| Formula | Space group | Theory | Bulk modulus [GPa] |
|---|---|---|---|
| orthorhombic Ni5CoSi6 | Pmm2 | r²SCAN | 188 |